DFT results

[r2SCAN] orthorhombic FeGaMnO4 [Imma, no. 74]: computed Eg sampled on the k-grid (possibly larger than the full-zone gap, set to 0 when less than 0.1 eV) = 0.68 eV
[r2SCAN] orthorhombic F5KV [Pmc21, no. 26]: computed Eg sampled on the k-grid (possibly larger than the full-zone gap, set to 0 when less than 0.1 eV) = 0.99 eV
[r2SCAN] monoclinic Ba3F16Mn4Sr [Cm, no. 8]: computed Eg sampled on the k-grid (possibly larger than the full-zone gap, set to 0 when less than 0.1 eV) = 2.95 eV
[PBE+U] tetragonal GdMn4Zn8 [I4/mmm, no. 139]: computed Eg sampled on the k-grid (possibly larger than the full-zone gap, set to 0 when less than 0.1 eV) = 0.00 eV
[PBE+U] orthorhombic Gd2O9SrTa2 [Cmc21, no. 36]: computed Eg sampled on the k-grid (possibly larger than the full-zone gap, set to 0 when less than 0.1 eV) = 2.56 eV
[r2SCAN] monoclinic Ba3Mn2O6Sr [Cc, no. 9]: computed Eg sampled on the k-grid (possibly larger than the full-zone gap, set to 0 when less than 0.1 eV) = 2.34 eV
[r2SCAN] orthorhombic MnNaO5V [Pmn21, no. 31]: computed Eg sampled on the k-grid (possibly larger than the full-zone gap, set to 0 when less than 0.1 eV) = 0.47 eV
[r2SCAN] Cs2V5O13 [I4mm]: computed Eg sampled on the k-grid (possibly larger than the full-zone gap, set to 0 when less than 0.1 eV) = 0.81 eV
[PBE] tetragonal Fe3Pr4RuSi4 [P-4m2, no. 115] (remark: 4f levels left out): computed Eg sampled on the k-grid (possibly larger than the full-zone gap, set to 0 when less than 0.1 eV) = 0.00 eV
[PBE] Co2InGe6 [P4/mbm]: computed Eg sampled on the k-grid (possibly larger than the full-zone gap, set to 0 when less than 0.1 eV) = 0.00 eV
[PBE+U] orthorhombic Cr4HfO15Pb5 [Cmm2, no. 35]: computed Eg sampled on the k-grid (possibly larger than the full-zone gap, set to 0 when less than 0.1 eV) = 0.56 eV
[PBE] orthorhombic Co4Ga4Tm3 [Immm, no. 71] (remark: 4f levels left out): computed Eg sampled on the k-grid (possibly larger than the full-zone gap, set to 0 when less than 0.1 eV) = 0.00 eV
[PBE] orthorhombic As2Co7P5 [Cmc21, no. 36]: computed Eg sampled on the k-grid (possibly larger than the full-zone gap, set to 0 when less than 0.1 eV) = 0.00 eV
[PBE] SrCo4Pb2 [Fmmm]: computed Eg sampled on the k-grid (possibly larger than the full-zone gap, set to 0 when less than 0.1 eV) = 0.00 eV
[r2SCAN] Cs4MnNi3F12 [R-3m]: computed Eg sampled on the k-grid (possibly larger than the full-zone gap, set to 0 when less than 0.1 eV) = 2.93 eV
[PBE+U] rhombohedral F6MnTl3 [R-3, no. 148]: computed Eg sampled on the k-grid (possibly larger than the full-zone gap, set to 0 when less than 0.1 eV) = 0.69 eV